First-principles data

Within MACE-MPA-0 (machine-learned potential), V6Na3N11 (No. 100) (at 4 GPa) is found to have a mean atomic volume of 13.2 Å³/atom.

Within r2SCAN, SnGe2Te3 (P4/mmm) (at 6 GPa) is found to have a mean atomic volume of 25.9 Å³/atom.